We ran r2SCAN on YPt2Sn2 (P4/nmm, No. 129) and found that its spectral extent of optical hyperbolicity is 0.00 eV and its avg. Im ε_inter for λ from 800 to 2500 nm is 22.
When Ta4Mo5 (I4/mmm, No. 139) is calculated with r2SCAN, the spectral extent of optical hyperbolicity is 0.00 eV and the avg. Im ε_inter for λ from 800 to 2500 nm is 47.
We ran r2SCAN on Hf2CS MAX phase (P63/mmc, No. 194) and found that its spectral extent of optical hyperbolicity is 0.00 eV and its avg. Im ε_inter for λ from 800 to 2500 nm is 33.
When Ba2SnTaO6 (I4/m) is calculated with r2SCAN, the spectral extent of optical hyperbolicity is 0.00 eV and the avg. Im ε_inter for λ from 800 to 2500 nm is 0.04.
We ran r2SCAN on Ca4In2Al (R-3m, No. 166) and found that its spectral extent of optical hyperbolicity is 0.00 eV and its avg. Im ε_inter for λ from 800 to 2500 nm is 33.
We ran r2SCAN on YSc2HfRh4 (R-3m, No. 166) and found that its spectral extent of optical hyperbolicity is 0.00 eV and its avg. Im ε_inter for λ from 800 to 2500 nm is 26.
We ran r2SCAN on Y3PtAg2In3 (P-62m, No. 189) and found that its spectral extent of optical hyperbolicity is 0.00 eV and its avg. Im ε_inter for λ from 800 to 2500 nm is 28.
When Sr3Cu4Ag2 (C2/m, No. 12) is calculated with r2SCAN, the spectral extent of optical hyperbolicity is 0.00 eV and the avg. Im ε_inter for λ from 800 to 2500 nm is 20.
When Ag2Au3F6 (R-3c, No. 167) is calculated with r2SCAN, the spectral extent of optical hyperbolicity is 0.12 eV and the avg. Im ε_inter for λ from 800 to 2500 nm is 1.8.
We ran r2SCAN on ZrCu2 (P6/mmm, No. 191) and found that its spectral extent of optical hyperbolicity is 0.00 eV and its avg. Im ε_inter for λ from 800 to 2500 nm is 45.
We ran r2SCAN on ScRu2Al2 (P4/mbm, No. 127) and found that its spectral extent of optical hyperbolicity is 0.00 eV and its avg. Im ε_inter for λ from 800 to 2500 nm is 36.
When Ca2ZnIn (P4/mmm) is calculated with r2SCAN, the spectral extent of optical hyperbolicity is 0.00 eV and the avg. Im ε_inter for λ from 800 to 2500 nm is 22.
We ran r2SCAN on La2Pd3AgGe4 (P-4m2, No. 115) and found that its spectral extent of optical hyperbolicity is 0.00 eV and its avg. Im ε_inter for λ from 800 to 2500 nm is 28.
When Y3MgAl2 (P4/mmm, No. 123) is calculated with r2SCAN, the spectral extent of optical hyperbolicity is 0.00 eV and the avg. Im ε_inter for λ from 800 to 2500 nm is 25.
When Sr3PdPt6B2 (R-3m) is calculated with r2SCAN, the spectral extent of optical hyperbolicity is 0.00 eV and the avg. Im ε_inter for λ from 800 to 2500 nm is 40.
When Sr3LaPd8 (R3m) is calculated with r2SCAN, the spectral extent of optical hyperbolicity is 0.00 eV and the avg. Im ε_inter for λ from 800 to 2500 nm is 25.
When Ba2Ni (P42/mnm) is calculated with r2SCAN, the spectral extent of optical hyperbolicity is 0.00 eV and the avg. Im ε_inter for λ from 800 to 2500 nm is 26.
We ran r2SCAN on CoNiZnAl (P4mm, No. 99) and found that its spectral extent of optical hyperbolicity is 0.00 eV and its avg. Im ε_inter for λ from 800 to 2500 nm is 31.
When PrNi2Sb2 (I4/mmm) is calculated with r2SCAN, the spectral extent of optical hyperbolicity is 0.00 eV and the avg. Im ε_inter for λ from 800 to 2500 nm is 26.
When Ti4NbPt5 (P4/mmm, No. 123) is calculated with r2SCAN, the spectral extent of optical hyperbolicity is 0.00 eV and the avg. Im ε_inter for λ from 800 to 2500 nm is 30.
When Sr2Ni3Ge2 (Pmma, No. 51) is calculated with r2SCAN, the spectral extent of optical hyperbolicity is 0.04 eV and the avg. Im ε_inter for λ from 800 to 2500 nm is 28.
When Tm2Ni2Sn (P4/mbm, No. 127) is calculated with r2SCAN, the spectral extent of optical hyperbolicity is 0.00 eV and the avg. Im ε_inter for λ from 800 to 2500 nm is 38.
When Sr6Au2Ga (Fmmm, No. 69) is calculated with r²SCAN+rVV10, the spectral extent of optical hyperbolicity is 0.00 eV and the avg. Im ε_inter for λ from 800 to 2500 nm is 27.
When Ag2Au3Sn2 (P-1, No. 2) is calculated with r2SCAN, the spectral extent of optical hyperbolicity is 0.00 eV and the avg. Im ε_inter for λ from 800 to 2500 nm is 42.